Computed values

## FeNiB₂ in No. 31, uniaxial strain ∥ [100]: -1.5%
DFT-PBE results
largest Ni–ligand distance in the first coordination shell: 2.187 Å
average strain perpendicular to the loading direction: 0.643 %

## HfZr2TiO8 in Pm, -3% biaxial strain in the (001) plane
DFT-PBEsol results
effective mass of electrons: 2.42 m_0